Calculated properties

We ran MACE-MPA-0 (machine-learned potential) on Cs2CoNiCl6 (P-3m1, trigonal) and found that its heat of formation is -1.3 eV/atom.
We ran PBE on a (110)-oriented surface of B2 YAu (slab thickness = 12.7 Å) and found that its mean distance to the closest neighbouring atom is 3.033 Å, its film thickness t from the outermost nuclear positions is 10.19 Å and its shortest interatomic distance d_min is 2.973 Å.